| Compound | Case | Theory | Remark | log10 reaction rate (s⁻¹ per free site, from the gas, 1 Torr, 100 °C) | log10 reaction rate (s⁻¹ per free site, from the gas, 1 Torr, 200 °C) | log10 reaction rate (s⁻¹ per free site, from the gas, 1 Torr, 300 °C) | log10 reaction rate (s⁻¹ per free site, from the gas, 1 Torr, 400 °C) | log10(kf/s⁻¹) at 100 °C starting from the adsorbed pre-reaction complex | log10(kf/s⁻¹) at 200 °C starting from the adsorbed pre-reaction complex |
|---|---|---|---|---|---|---|---|---|---|
| hydroxylated α-cristobalite SiO2(101) (single silanols, 4.9 OH/nm²) | reaction O-SiH2Me* + H2O → O-SiHMe(OH)* + H2 (co-reactant's ligand exchange; following O-H* + SiH3Me → O-SiH2Me* + H2; the grafted Si is bonded to one O of the surface), 1.63 nm² surface cell | transition-state theory on HSE06-D3(BJ)//r2SCAN+rVV10 with a ωB97M-V cluster correction | r2SCAN+rVV10 missed its lab check on barriers | -10.9 | -8.7 | -7.2 | -6.2 | -8.5 | -4.6 |